First-principles data

GGA-PBE run on Cu (copper) in Fm3̄m, Fe substitutional (FeCu), 1 out of 27 finished: mean distance between the dopant and its 12 nearest neighbours = 2.576 Å
GGA-PBE run on Ba₃ZrRu₂O₉ in P6₃/mmc, substitutional Sc on the Ba site (ScBa) (site 1 of 2), 1 out of 6 (remark: doubtful: the result may have an error that comes from the set-up or the analysis) finished: mean distance between the dopant and its 12 nearest neighbours = 2.882 Å
GGA-PBEsol run on cubic barium zirconate, substitutional Pb on the Ba site (PbBa), 1 out of 7 (remark: doubtful: the result may have an error that comes from the set-up or the analysis) finished: mean distance between the dopant and its 12 nearest neighbours = 2.985 Å
r2SCAN meta-GGA run on CaHgGeSb2 in P-6m2, Sc substituting for Ca, 12.5% Sc (remark: doubtful: the cells may differ in a second way, such as a distortion that only some of them made, so their differences needn't come from the stated change) finished: mean distance between the dopant and its 12 nearest neighbours = 3.492 Å